When a neutral Sn vacancy in Pd3Sn (I4/mmm) (32-atom cell) is calculated with DFT (r2SCAN), the avg. 1NN radial relaxation around the defect (+ outward, − inward) is -0.039 Å and the largest displacement of a host atom is 0.065 Å.
When a neutral La-on-Cu antisite in La4CuZn (P4/mmm) (24-atom cell) is calculated with DFT (r2SCAN), the avg. 1NN radial relaxation around the defect (+ outward, − inward) is 0.221 Å and the largest displacement of a host atom is 0.416 Å.
When V_Ag[0] (site 3 of 3) in tetragonal Ca4MgAg3 intermetallic (P4/mmm, #123) (simulation box of 32 atoms) is calculated with DFT (r2SCAN), the avg. 1NN radial relaxation around the defect (+ outward, − inward) is 0.016 Å and the largest displacement of a host atom is 0.016 Å.
When V_Nb[0] in tetragonal NbCo4Al5 intermetallic (P4/mmm, #123) (simulation box of 40 atoms) is calculated with DFT (r2SCAN), the avg. 1NN radial relaxation around the defect (+ outward, − inward) is -0.049 Å and the largest displacement of a host atom is 0.074 Å.
We ran DFT (r2SCAN) on a neutral Fe vacancy (site 2 of 3) in Mn2Fe3Ga3 (Pmmm) (32-atom cell) and found that its avg. 1NN radial relaxation around the defect (+ outward, − inward) is -0.012 Å and its largest displacement of a host atom is 0.037 Å.
We ran DFT (r2SCAN) on V_La[0] (14-fold site) in rhombohedral La3Rh2 intermetallic (R-3, #148) (simulation box of 30 atoms) and found that its avg. 1NN radial relaxation around the defect (+ outward, − inward) is -0.036 Å and its largest displacement of a host atom is 0.370 Å.
When V_Ni[0] in tetragonal plutonium nickel silicide PuNi2Si2 (I4/mmm, #139) (simulation box of 40 atoms) is calculated with DFT-PBEsol, the avg. 1NN radial relaxation around the defect (+ outward, − inward) is -0.181 Å and the largest displacement of a host atom is 0.183 Å.
We ran DFT (r2SCAN) on V_Si[0] in tetragonal barium gold indium silicide BaAuIn2Si (I4mm, #107) (simulation box of 25 atoms) and found that its avg. 1NN radial relaxation around the defect (+ outward, − inward) is 0.404 Å and its largest displacement of a host atom is 0.404 Å.
We ran DFT (r2SCAN) on C_N[0] (site 3 of 4) in monoclinic Hf2Zr5C3N4 (Cm, #8) (simulation box of 42 atoms) and found that its avg. 1NN radial relaxation around the defect (+ outward, − inward) is -0.018 Å and its largest displacement of a host atom is 0.031 Å.
We ran DFT (r2SCAN) on a neutral Ag vacancy (4-fold site) in Sr2Ag3Zn4Sn (P-4m2) (30-atom cell) and found that its avg. 1NN radial relaxation around the defect (+ outward, − inward) is -0.029 Å and its largest displacement of a host atom is 0.213 Å.
When V_Al[0] in tetragonal gallium aluminum arsenide Ga5Al2As7 (I-4m2, #119) (simulation box of 28 atoms) is calculated with DFT-PBEsol, the avg. 1NN radial relaxation around the defect (+ outward, − inward) is -0.206 Å and the largest displacement of a host atom is 0.224 Å.
When V_Hf[0] (site 5 of 5) in trigonal Hf5ZrC3N3 (P3m1, #156) (simulation box of 36 atoms) is calculated with DFT (r2SCAN), the avg. 1NN radial relaxation around the defect (+ outward, − inward) is 0.163 Å and the largest displacement of a host atom is 0.169 Å.
When a neutral Pt-on-S antisite (site 2 of 8) in PtTiNb2S8 (P3m1) (36-atom cell) is calculated with r2SCAN+D3(BJ), the avg. 1NN radial relaxation around the defect (+ outward, − inward) is 0.058 Å and the largest displacement of a host atom is 0.144 Å.
When V_Si[0] (next to 5 Ni, 2 Ru and 6 Si) in rhombohedral ruthenium nickel silicide RuNi3Si4 (R3, #146) (simulation box of 32 atoms) is calculated with DFT (r2SCAN), the avg. 1NN radial relaxation around the defect (+ outward, − inward) is -0.018 Å and the largest displacement of a host atom is 0.136 Å.
When a neutral Au-on-Pd antisite in CrPdAu2 (P4/mmm) (32-atom cell) is calculated with DFT (r2SCAN), the avg. 1NN radial relaxation around the defect (+ outward, − inward) is 0.022 Å and the largest displacement of a host atom is 0.023 Å.
When V_B[0] in α-CaB2H8 (Fddd, #70) (simulation box of 44 atoms) is calculated with DFT (r2SCAN), the avg. 1NN radial relaxation around the defect (+ outward, − inward) is -0.382 Å and the largest displacement of a host atom is 1.928 Å.
When Si_Sn[0] (site 1 of 2) in tetragonal tin silicide Sn3Si11 (I-4m2, #119) (simulation box of 28 atoms) is calculated with DFT (r2SCAN), the avg. 1NN radial relaxation around the defect (+ outward, − inward) is -0.171 Å and the largest displacement of a host atom is 0.174 Å.
When a neutral Pd vacancy in W2Ir9Pd (P4/mmm) (48-atom cell) is calculated with DFT (r2SCAN), the avg. 1NN radial relaxation around the defect (+ outward, − inward) is -0.031 Å and the largest displacement of a host atom is 0.048 Å.
When Vac_Ir[0] (site 2 of 4) in tetragonal V2Ir9Ni intermetallic (P4/mmm, #123) (simulation box of 48 atoms) is calculated with DFT (r2SCAN), the avg. 1NN radial relaxation around the defect (+ outward, − inward) is -0.021 Å and the largest displacement of a host atom is 0.035 Å.
We ran DFT (r2SCAN) on Ti_Pd[0] in cubic TiPdZnAl intermetallic (F-43m, #216) (simulation box of 32 atoms) and found that its avg. 1NN radial relaxation around the defect (+ outward, − inward) is 0.029 Å and its largest displacement of a host atom is 0.084 Å.
When V_N[0] (next to 6 Hf) in rhombohedral Hf3Ti2C2N3 (R-3m, #166) (simulation box of 40 atoms) is calculated with DFT (r2SCAN), the avg. 1NN radial relaxation around the defect (+ outward, − inward) is 0.022 Å and the largest displacement of a host atom is 0.031 Å.
When V_Ag[0] (next to 1 O and 1 S) in monoclinic Ag2In2SO3 (Pm, #6) (simulation box of 32 atoms) is calculated with DFT-PBEsol, the avg. 1NN radial relaxation around the defect (+ outward, − inward) is 0.037 Å and the largest displacement of a host atom is 0.696 Å.
We ran DFT (r2SCAN) on V_O[0] (site 3 of 3) in monoclinic lanthanum copper oxide LaCuO3 (P2_1/c, #14) (simulation box of 40 atoms) and found that its avg. 1NN radial relaxation around the defect (+ outward, − inward) is 0.217 Å and its largest displacement of a host atom is 0.942 Å.
We ran DFT (r2SCAN) on Vac_V[0] (next to 5 Ru and 9 V) in trigonal V2Ru intermetallic (P-3m1, #164) (simulation box of 36 atoms) and found that its avg. 1NN radial relaxation around the defect (+ outward, − inward) is -0.028 Å and its largest displacement of a host atom is 0.064 Å.
When V_Se[0] (site 3 of 4) in orthorhombic magnesium lead tin selenide Mg2PbSnSe4 (Pmm2, #25) (simulation box of 32 atoms) is calculated with hybrid DFT (HSE06), the avg. 1NN radial relaxation around the defect (+ outward, − inward) is -0.049 Å and the largest displacement of a host atom is 0.368 Å.
When V_Gd[0] in orthorhombic gadolinium aluminate (GdAlO3) (Imma, #74) (simulation box of 40 atoms) is calculated with DFT-PBEsol, the avg. 1NN radial relaxation around the defect (+ outward, − inward) is 0.173 Å and the largest displacement of a host atom is 0.175 Å.
We ran DFT-PBEsol on a neutral Mn vacancy in HfNbMnCo (F-43m) (32-atom cell) and found that its avg. 1NN radial relaxation around the defect (+ outward, − inward) is -0.048 Å and its largest displacement of a host atom is 0.116 Å.
When V_Ni[0] in tetragonal strontium palladium nickel antimonide SrPdNiSb2 (P4/nmm, #129) (simulation box of 30 atoms) is calculated with DFT (r2SCAN), the avg. 1NN radial relaxation around the defect (+ outward, − inward) is 0.070 Å and the largest displacement of a host atom is 0.127 Å.
When a neutral P vacancy (next to 4 Ga) in Ga3AlP3Sb (R3m) (32-atom cell) is calculated with DFT (r2SCAN), the avg. 1NN radial relaxation around the defect (+ outward, − inward) is -0.524 Å and the largest displacement of a host atom is 2.247 Å.
When V_Zn[0] (site 4 of 5) in triclinic cadmium mercury zinc sulfide Cd2HgZn5S8 (P1, #1) (simulation box of 32 atoms) is calculated with DFT (r2SCAN), the avg. 1NN radial relaxation around the defect (+ outward, − inward) is 0.027 Å and the largest displacement of a host atom is 0.135 Å.
We ran DFT (r2SCAN) on V_La[0] (next to 3 Au, 2 Ir and 1 Pd) in rhombohedral La8Ir3PdAu4 intermetallic (R-3m, #166) (simulation box of 32 atoms) and found that its avg. 1NN radial relaxation around the defect (+ outward, − inward) is -0.854 Å and its largest displacement of a host atom is 1.631 Å.
We ran DFT (r2SCAN) on a neutral Ga vacancy (site 3 of 4) in Ga7As2Sb5 (I-4m2) (28-atom cell) and found that its avg. 1NN radial relaxation around the defect (+ outward, − inward) is -0.179 Å and its largest displacement of a host atom is 0.233 Å.